DFT results

Formula & Symmetry & Case & Functional & Theoretical energy gap [eV] \\
\hline
CuIrS2 & C2/m & - & HSE06 & 1.39 \\
(11-20) Cd3Zn2Se2Te3 surface & R3m & 4.4 Å film & PBEsol & 2.02 \\